Calculated properties

Q: What does LAK on r2SCAN geometries give for an O atom (neighbours Ga at 1.89 Å (which has 4 O), In at 2.05 Å (5 O), In at 2.09 Å (6 O); 3.39 Å from the defect) at interstitial H (charge -1; as H on metal; nearest metals Ga at 1.6 Å, Zn at 2.4 Å, Zn at 2.4 Å, Zn at 2.8 Å and In at 3.0 Å) in low-density a-InGaZnO₄ (ρ = 5.24 g/cm³) (remark: such values missed their lab check; a learned potential made the glass; usually not the lowest form at this charge)?
A: The nuclear quadrupole coupling constant C_Q of ¹⁷O is 5.13 MHz and the quadrupole asymmetry parameter η is 0.39.

Q: What does r2SCAN meta-GGA give for an O atom (bonded to 1 Ga and 2 Zn; to 1 In, 1 Ga and 1 Zn without the defect; 2.84 Å from the defect) at interstitial H (charge +1; as a hydroxyl; nearest metals Ga at 2.3 Å, Zn at 2.7 Å, In at 2.7 Å, Ga at 2.9 Å and In at 2.9 Å) in In-Ga-Zn oxide (amorphous, 1:3:2 metal atomic ratio) (remark: such values missed their lab check; a learned potential made the glass)?
A: The nuclear quadrupole coupling constant C_Q of ¹⁷O is 4.36 MHz and the quadrupole asymmetry parameter η is 0.28.

Q: What does HSE06 on r2SCAN geometries give for an O atom (of a hydroxyl; neighbours Ga at 1.85 Å (which has 4 O), In at 2.16 Å (5 O); H at 0.990 Å; 0.99 Å from the defect) at interstitial H (charge +1; as a hydroxyl; nearest metals Ga at 2.4 Å, Ga at 2.6 Å, In at 2.8 Å, Zn at 3.1 Å and In at 3.3 Å) in In-Ga-Zn oxide (amorphous, 1:1:2 metal atomic ratio) (remark: such values missed their lab check; a learned potential made the glass)?
A: The nuclear quadrupole coupling constant C_Q of ¹⁷O is 7.83 MHz and the quadrupole asymmetry parameter η is 0.54.

Q: What does HSE06 on r2SCAN geometries give for an O atom (bonded to 1 In, 2 Ga and 1 Zn; 2.50 Å from the defect) at an O vacancy holding two H (charge 0; as two H on metals; the missing O was bonded to 2 In and 1 Zn; nearest metals In at 2.0 Å, Zn at 2.3 Å, In at 2.4 Å, Ga at 2.8 Å and Ga at 3.4 Å) in amorphous In-Ga-Zn oxide (In:Ga:Zn = 3:2:1) (remark: such values missed their lab check; a learned potential made the glass)?
A: The nuclear quadrupole coupling constant C_Q of ¹⁷O is -3.10 MHz.

Q: What does r2SCAN meta-GGA give for an O atom (bonded to 1 In and 2 Ga at 1.85 to 2.05 Å) in In-Ga-Zn oxide (amorphous, 2:2:1 metal atomic ratio) (quenched sample no. 4, free of defects) (remark: such values missed their lab check; a learned potential made the glass)?
A: The nuclear quadrupole coupling constant C_Q of ¹⁷O is 6.93 MHz and the quadrupole asymmetry parameter η is 0.36.

Q: What does r2SCAN meta-GGA give for an O atom (bonded to 4 In; to 3 In without the defect; 2.57 Å from the defect) at interstitial H (charge -1; as H on metal; nearest metals In at 1.8 Å, Ga at 1.8 Å, In at 3.1 Å, Ga at 3.1 Å and In at 3.4 Å) in In-Ga-Zn oxide (amorphous, 3:1:1 metal atomic ratio) (remark: such values missed their lab check; a learned potential made the glass; usually not the lowest form at this charge)?
A: The nuclear quadrupole coupling constant C_Q of ¹⁷O is 4.15 MHz and the quadrupole asymmetry parameter η is 0.72.